Simulation summary

We ran DD-PBE0 on HSE06 geometries on a nearest-neighbor N$_{\mathrm{O}}$–N$_{\mathrm{O}}$ pair in ordered Hf$_{0.5}$Zr$_{0.5}$O$_{2}$ (space group Pc, monoclinic) (polar orthorhombic phase, Hf and Zr in alternate (001) planes, charge -1, spin 1/2, on the O site with 2 Hf and 1 Zr at a mean 2.11 Å and the O site with 2 Hf and 2 Zr at a mean 2.19 Å, about C1 symmetry, nucleus: N with 2 Hf at 2.10 to 2.17 Å and 1 Zr at 2.21 Å, part of the defect and with the most spin) (remark: this charge is never the stable one) and found that its isotropic ¹⁴N hyperfine coupling a is 17.9 MHz, its axial ¹⁴N hyperfine coupling b (A∥ = a + 2b) is 35.8 MHz, its quadrupole coupling eQVzz/h of ¹⁴N is 5.86 MHz and its net spin on the atom (in its Voronoi cell) is 0.806 electrons.
When Sr on Zr's site next to Ta on Zr's site in monoclinic ZrO2 (space group P21/c) (charge 0, spin 1/2, about C1 symmetry, nucleus: Ta with 7 O at 1.86 to 2.26 Å, part of the defect, 3.92 Å from the atom with the most spin) is calculated with r2SCAN on HSE06 geometries (remark: transition-metal guests' couplings missed their lab check; this charge is never the stable one; the isotropic part lacks core polarization; in a test radical the isotropic part was over 25% off the all-electron value), the axial ¹⁸¹Ta hyperfine coupling b (A∥ = a + 2b) is 0.10 MHz.
When a single O vacancy near where noncrystalline Al$_{2}$O$_{3}$ meets the (001) face of SnO (7.6 Å into the SnO from interface 1, total charge +1, reaction: H in the O vacancy → the vacancy + H on a nearby anion) is calculated with HISS (remark: one path at one site in one model; not checked against measurements), the forward barrier is 1.81 eV, the reverse barrier is 0.77 eV and the reaction energy (final less initial state) is 1.04 eV.
When wurtzite AlN with Be on 4.17% of the cation sites and Sn on 4.17% of the cation sites (stress-free, one quasi-random Al44Be2Sn2N48 cell, uniform polarization reversal through the layered hexagonal structure) is calculated with HSE06 on r2SCAN+rVV10 geometries (remark: not checked against measurements), the switching barrier is 244.4 meV per formula unit.
When the reaction Mn(CH3CN)* + CH3CN(g) → Mn(CH3CN)2* at a top Mn atom (originally bonded to 5 Cl) on MnCl$_{2}$ (10-14) surface (1.58 nm² supercell) is calculated with rev-vdW-DF2//r2SCAN+rVV10 (remark: not checked against measurements; a state may be metastable), the reaction energy of the ligand's uptake is -0.52 eV.
When the removal of one surface atom as GeCl4(g) on clean rutile GeO$_{2}$(110) surface after O → 2 Cl exchange at 3.7 O sites per nm² (1.07 nm² supercell) is calculated with HSE06//r2SCAN+rVV10 (remark: not checked against measurements; an upper bound; sensitive to the slab's thickness), the removal energy (at the easiest site found, with any ligands taken from the surface) is 0.20 eV.
We ran LAK on r2SCAN geometries on an O atom (bonded to 2 In and 1 Ga; 3.85 Å from the defect) at an O vacancy holding one H (charge +1; as H on metal; the missing O was bonded to 3 In and 1 Ga; nearest metals Ga at 1.9 Å, In at 2.3 Å, In at 2.6 Å, In at 2.7 Å and Ga at 3.6 Å) in amorphous indium gallium oxide with an atomic In:Ga ratio of 1:1 (remark: such values missed their lab check; a learned potential made the glass) and found that its quadrupole coupling C_Q of ¹⁷O is 5.31 MHz.
We ran ωB97M-V//ωB97X-D3(BJ) on the gas-phase ion-pair formation e⁻ + PtCl2(tmeda) → PtCl2⁻ + tmeda⁺ + e⁻ (tmeda: tetramethylethylenediamine) (remark: not checked against measurements) and found that its thermochemical threshold energy at 0 K is 6.98 eV.
When rock salt AlN with B on 4.17% of the cation sites and Y on 4.17% of the cation sites (stress-free, one quasi-random Al44B2Y2N48 cell) is calculated with DFT-LDA (remark: not checked against measurements), the lattice constant a is 4.066 Å.
We ran RPBE//rev-vdW-DF2 on the reaction Rh(acac)3* → Rh(CH$_{3}$C(O)CHC(CH$_{2}$)O)(acac)2* + H* on Rh(211) predosed with 11.2 B per nm² (1.78 nm² cell, acac: acetylacetonate) (remark: the surface itself rearranges; the reactant is unbound in this method, so this means little) and found that its activation barrier from the adsorbed reactant is 0.95 eV.
When gaseous SnCl4(NMe3) (name: tetrachloro(trimethylamine)tin) is calculated with binary-encounter-Bethe (BEB) theory on G0W0 levels//ωB97X-D3(BJ) (remark: not checked against measurements), the total electron-impact ionization cross section at 12 eV is 0.469 Å², the total electron-impact ionization cross section at 15 eV is 3.84 Å², the total electron-impact ionization cross section at 20 eV is 10.5 Å², the total electron-impact ionization cross section at 30 eV is 19.9 Å², the total electron-impact ionization cross section at 50 eV is 27.2 Å² and the total electron-impact ionization cross section at 70 eV is 28.4 Å².
We ran DD-PBE0 on HSE06 geometries on Co on Hf's site in HfSiO4 (space group I41/amd) (charge -2, spin 3/2, about Cs symmetry, nucleus: O with 1 Si at 1.60 Å, 1 Co at 2.05 Å and 1 Hf at 2.16 Å, 2.05 Å from the atom with the most spin) (remark: the sign means little, as η is near 1) and found that its quadrupole coupling eQVzz/h of ¹⁷O is 2.78 MHz.
When the elementary step SiFI* + * → SiI* + F* on Mo$_{5}$Si$_{3}$(110) with Si termination is calculated with r2SCAN+rVV10//rev-vdW-DF2 (remark: the same calculation in rev-vdW-DF2 missed its lab check), the activation barrier from the adsorbed reactant is 0.92 eV.
When a nearest-neighbor H$_{\mathrm{i}}$–Ta$_{\mathrm{W}}$ pair in 2H-tungsten(IV) selenide (2H polytype, at the measured lattice, charge 0, atom: Se with 2 W at 2.54 Å and 1 Ta at 2.55 Å, 2.5 Å from the defect) is calculated with r2SCAN ΔSCF (remark: such values missed their lab check, which had only other elements), the core-level Se 3d binding-energy shift (relative to the perfect crystal) is -0.22 eV, the initial-state part of the Se 3d shift (relative to the perfect crystal) is -0.24 eV and the final-state (screening) part of the Se 3d shift (relative to the perfect crystal) is 0.02 eV.
We ran RPBE//rev-vdW-DF2 on the reaction Ru(Me-amd)(CO)* → Ru(CO)* + Me-amd* on Ru(10-15) precovered with 11.8 O per nm² (1.35 nm² cell, Me-amd: N,N'-dimethylacetamidinate) (remark: this method puts whole depositions too far uphill; the layer rearranges into a higher form than its reference, and a lower one may exist; the search may have missed a lower arrangement of the layer) and found that its reaction energy (each species adsorbed separately) is -0.57 eV.
We ran r2SCAN with semicore states on a Zn atom (bonded to 5 O at 1.94 to 2.45 Å) in amorphous indium zinc oxide with an atomic In:Zn ratio of 1:2 (melt-quench model no. 3, without defects) (remark: such values missed their lab check; a learned potential made the glass) and found that its quadrupole coupling C_Q of ⁶⁷Zn is -12.7 MHz.